Computed values

| Compound | Symmetry | System | Method | Result |
|---|---|---|---|---|
| Sn3GeO4 | P21 | -1% biaxial strain in the (010) plane | rev-vdW-DF2 | electron effective mass m* 0.36 m_0 |
| PtAgCuAl | Pmmm | +2.4% uniaxial strain along [001] | DFT (PBE) | a 3.596 Å; lattice constant b 3.884 Å; c 4.279 Å; crystallographic density D<sub>x</sub> 10.93 g/cm³; mean distance to the closest neighbouring atom 2.647 Å; shortest Cu nearest-neighbour distance 2.647 Å |
| vacancy-ordered double perovskite Cs2PtCl6 | Fm-3m | -0.5% uniaxial strain along [111] | DFT-LDA | orientationally averaged effective hole mass (harmonic average) 3.228 m_0 |
| Al<sub>2</sub>YScN<sub>4</sub> | P4/mmm, #123 | constrained to the ScInAl<sub>2</sub>N<sub>4</sub> lattice | HSEsol | calculated bandgap 1.4 eV |
| CoRu<sub>2</sub>W | P4/mmm, #123 | constrained to the TaRu<sub>2</sub>Co lattice | WC | total magnetic moment per atom 0.0 μB/atom |
| ReSTe | R3m, #160 | at p = 2 GPa | rev-vdW-DF2 | mean density of states in a window of roughly ±0.2 eV centred on E<sub>F</sub> 0.760 states/eV per atom; mean carrier speed at the Fermi energy 3.137 10⁵ m/s |
| HfGa<sub>2</sub>SrO<sub>6</sub> | R32, #155 | - | r2SCAN meta-GGA | mean atomic volume 11 A^3/atom |
| Si<sub>6</sub>Ge<sub>3</sub>CSn<sub>2</sub> | P1, #1 | under biaxial strain of +3% in the (010) plane | DFT (PBEsol) | mean atomic volume 21 A^3/atom |